First-principles data

P-3m1 Sc2C(0001) on Im-3m W(110), fit 3 by r2SCAN+rVV10 => work of separation 3.60 J/m², shortest distance across 2.83 Å, contact potential -0.838 eV
tetragonal potassium tetrafluoroaluminate (001)/tetragonal tellurium dioxide (100) junction by r2SCAN+rVV10 => work of separation 0.439 J/m², shortest distance across 2.50 Å, interface dipole -1.25 eV
cubic ceria (111) covered by cubic gallium phosphide (111)B, coincidence cell 2 by r2SCAN+rVV10 with HSE06 band edges => valence offset (film less substrate) 2.42 eV, conduction offset (film less substrate) 1.15 eV
orthorhombic osmium diphosphide (010)/rhombohedral alumina (01-12) junction by r2SCAN+rVV10 => work of separation 0.829 J/m², shortest distance across 1.60 Å, interface dipole 0.907 eV
WTeS/MoSi2N4 vdW heterojunction by r2SCAN+rVV10 => binding energy 19.7 meV/Å², spacing 3.24 Å, interface dipole 0.151 eV
cubic titanium nitride (100)/half-Heusler VFeSb (100) junction by r2SCAN+rVV10 => shortest distance across 1.87 Å, interface dipole -1.12 eV
interface between BaGe6 and silicon (110) by r2SCAN with HSE06 band edges => electron barrier 0.705 eV, hole barrier 0.414 eV
F-43m LiZnP(110) on Fd-3m Si(110), fit 3 by r2SCAN+rVV10 => work of separation 1.77 J/m², shortest distance across 2.30 Å, interface dipole -1.44 eV
lanthanum indate–barium stannate heterointerface, (001) orientation, at the in-plane lattice constant of PrScO3 by a dielectric-dependent hybrid+SOC => hole barrier from the first layer into the second 0.858 eV, calculated first layer's gap 4.90 eV, calculated second layer's gap 3.55 eV
In0.5Al0.5As–In0.5Al0.5As0.625Sb0.375 heterointerface, (001) orientation, at the in-plane lattice constant of In0.5Al0.5As0.625Sb0.375 by HSE06+SOC => electron barrier from the first layer into the second 0.160 eV, hole barrier from the first layer into the second -0.216 eV, calculated first layer's gap 1.10 eV, calculated second layer's gap 1.05 eV
sulvanite-type copper vanadium selenide (110) covered by hexagonal calcium monophosphide (10-10) by r2SCAN+rVV10 with HSE06 band edges => valence offset (film less substrate) 1.11 eV, conduction offset (film less substrate) 0.440 eV
trigonal Ti3O (0001)/cubic ScPt (110) junction by r2SCAN+rVV10 => work of separation 3.39 J/m², shortest distance across 2.51 Å, contact potential 0.986 eV
zinc selenide–aluminum arsenide heterointerface, (110) orientation, at the in-plane lattice constant of GaAs by HSE06+SOC (remark: this method failed a lab check: barrier for electrons) => electron barrier from the first layer into the second 0.173 eV
LaIn0.5Y0.5O3/BaZrO3 on LaSc0.75Lu0.25O3(001) by a dielectric-dependent hybrid+SOC => hole barrier from the first layer into the second 0.605 eV, calculated first layer's gap 6.27 eV, calculated second layer's gap 5.31 eV
fcc platinum (111)/rhombohedral MgB9N (0001) stack by r2SCAN+rVV10 with HSE06 band edges (remark: this method failed a lab check: a barrier's change between two metals on one substrate) => electron barrier 1.26 eV, hole barrier 1.09 eV
trigonal lanthanum oxysulfide (0001)/hexagonal tungsten disulfide (0001) junction by r2SCAN+rVV10 => work of separation 0.395 J/m², shortest distance across 3.00 Å, interface dipole -0.191 eV